Simulation summary

Compound & Symmetry & Functional & Result \\
\hline
GaAg$_{3}$Ba$_{4}$ & Pmm2, #25 & r2SCAN meta-GGA & mean Bader basin volume (Ba) 34.1 Å³; mean Bader basin volume (Ag) 38.3 Å³; mean Bader basin volume (Ga) 38.0 Å³ \\
AcOCl & P4/nmm, #129 & r2SCAN meta-GGA & mean Bader basin volume (Ac) 22.4 Å³; mean Bader basin volume (O) 13.9 Å³; mean Bader basin volume (Cl) 28.5 Å³ \\
La5Mo2O12 & P1 & r2SCAN+U & mean Bader basin volume (La) 19.0 Å³; mean Bader basin volume (Mo) 10.1 Å³; mean Bader basin volume (O) 15.0 Å³ \\
YLa$_{2}$Si$_{2}$ & P4/mbm, #127 & r2SCAN meta-GGA & mean Bader basin volume (La) 24.2 Å³; mean Bader basin volume (Y) 23.5 Å³; mean Bader basin volume (Si) 33.1 Å³ \\